Calculated properties

r2SCAN+rVV10 gives CoCp2 adsorbed on bare wurtzite ZnO(10-10) (molecular adsorption, coverage 0.75 nm⁻²) (remark: the gap nearly closes, so it's sensitive to the cell and method) a shortest bond from adsorbate C to surface Zn of 2.36 Å, a largest change in Co-C bond length on adsorption of -0.059 Å and a largest change in C-C bond length on adsorption of -0.035 Å.